compound; space group; case; functional; remark; result
B-on-Si substitution near the interface of HfO2/SiO2 on Si0.75Ge0.25(001) coherently strained to Si; -; depth 0.0 Å in Si0.75Ge0.25 from interface 1, upper Si0.75Ge0.25(001)/SiO2 interface; TASK; "one site in one model; shallow levels aren't counted"; "stable charge state at the VBM of Si0.75Ge0.25 0.00 e; favored charge state under n-type-limit conditions, E_F = E_C of Si0.75Ge0.25 -1 e"
6-layer stack of BN in Ab Bc Ca Ab Ca Ab stacking; -; sites labeled bottom to top, uppercase for anions and lowercase for cations; r2SCAN+rVV10; not checked against measurements; "site-averaged electrostatic potential difference φ_5 − φ_4 (layers indexed bottom to top) -118.9 mV; number of electrons transferred per unit area from layer 4 to layer 5 above it 3.29 ×10¹² cm⁻²; site-averaged electrostatic potential difference φ_6 − φ_5 (layers indexed bottom to top) 90.2 mV; number of electrons transferred per unit area from layer 5 to layer 6 above it -2.99 ×10¹² cm⁻²"
TiAl3; I4/mmm; P trapped at a vacancy of Ti, P next to 3 Ti and 9 Al, one Al atom moved from its own site to a site of Ti, including the vacancy's formation, P taken from PH3 with release of H2, removed Ti referred to the pure element; r2SCAN+rVV10 on rescaled r2SCAN geometries; not checked against measurements; "solution energy E_sol excluding zero-point energy 1.76 eV; dissolution energy with r2SCAN zero-point correction 1.56 eV"
non-crystalline In-Ga oxide of metal composition In:Ga = 2:1; -; In atom (bonded to 6 O at 2.07 to 2.30 Å), sample 6, generated by quenching, no defect introduced; LAK on r2SCAN geometries; "such values missed their lab check, which had only other elements; a learned potential made the glass"; ¹¹⁵In quadrupolar coupling constant C_Q -235 MHz
gaseous MnCp(CO)2(NH3); -; name: amminedicarbonyl(cyclopentadienyl)manganese; ωB97M-V without VV10//ωB97X-D3(BJ); -; net dipole moment 4.75 D
MgZnO2 in space group Pmc2₁ doped to 2.6×10²¹ cm⁻³ with Sn on the Mg sublattice (12.5% of sites); -; ordered alloy, neutral dopants in a periodic supercell, undoped r2SCAN lattice parameters, without SOC; LAK on r2SCAN geometries; "not checked against measurements; the host is distorted throughout the cell"; "computed band centre of the Sn s gap band above the VBM 1.54 eV; computed Sn s in-gap band minimum above the valence-band edge 1.15 eV; computed top of the Sn s level in the gap above the valence band edge 1.69 eV; Sn s defect-level occupancy in the gap 100 %; percentage of the Sn s defect level within the gap projected onto Sn 32 %"
reaction ScBr3* + Si* → ScBr2* + SiBr* on Sc/Si-terminated ScSi(010) (axes c < a < b); -; -; RPBE//rev-vdW-DF2; "this method puts whole depositions too far uphill; an adsorbate has partly split"; reaction energy for separately adsorbed reactants and products 1.62 eV
Ru; P6_3/mmc; ordered alloy with Mn substituting for 1 of 16 Ru atoms, Ru15Mn (P-6m2), uncharged cell, stretched in the [0001] direction with all other strains free to relax; RPBE; -; "true stress σ at a tensile strain of 1% 4.79 GPa; true stress σ at a tensile strain of 2.5% 11.5 GPa; true stress σ at a tensile strain of 5% 21.3 GPa; true stress σ at a tensile strain of 7.5% 29.2 GPa; true stress σ at a tensile strain of 8.8% 31.7 GPa; true stress σ at a tensile strain of 10% 32.5 GPa"
alpha-quartz SiO2; P3_221; substitutional Sn on the Si site paired with Cu in an interstitial position, charge 0, spin 1/2, about C1 symmetry, nucleus: Si with 4 O at 1.59 to 1.62 Å, 3.21 Å from the atom with the most spin; r2SCAN on HSE06 geometries; "this charge is never the stable one; the isotropic part lacks core polarization"; "isotropic ²⁹Si hyperfine parameter A_iso -3.67 MHz; axial spin-dipolar term b of the ²⁹Si A-tensor (A∥ = a_iso + 2b) -1.22 MHz"
Si₃≡C• defect near the nitrided SiO2/4H-SiC interface on the (0001) and (000-1) faces; -; 0.9 Å into the 4H-SiC from interface 2, the C face, (000-1), of 4H-SiC against nitrided SiO2, total charge 0, reaction: C-H + H′2 → C-H′ + HH′; RPBE; "one path at one site in one model; the same calculation in HSE06 missed its lab check"; "initial-state energy E_IS referenced to the isolated neutral passivated dangling bond and H2(g) 1.52 eV; transition-state energy relative to the isolated neutral passivated site and gas-phase H2 3.85 eV; E_final − [E(isolated neutral passivated site) + E(H2, gas)] 1.52 eV"
VN; P-6m2; Ni on V's site; optB86b-vdW on r2SCAN geometries; not checked against measurements; dissolution energy of Ni with elemental bulk Ni and V as reference states 3.94 eV
cubic diamond (C); -; substitutional Re atom, total spin moment of 2 μB in the +1 charge state and 1 μB in the 0 charge state; DFT-r2SCAN; such values missed their lab check; "relaxation energy in charge state +1, from the equilibrium geometry of charge state 0 0.04 eV; Huang–Rhys factor S for relaxation in charge state +1 from the geometry of charge state 0 0.41; effective phonon energy ħΩ in charge state +1, along the +1/0 configuration coordinate 92 meV; relaxation energy in charge state 0, from the equilibrium geometry of charge state +1 0.04 eV; Huang–Rhys factor S for relaxation in charge state 0 from the geometry of charge state +1 0.41; effective phonon energy ħΩ in charge state 0, along the +1/0 configuration coordinate 93 meV"